Simulation summary

We ran r2SCAN+rVV10 on Sr3Sb (space group Pnma) and found that its Bader volume averaged over Sr sites is 36.6 Å³ and its Bader volume averaged over Sb sites is 61.4 Å³.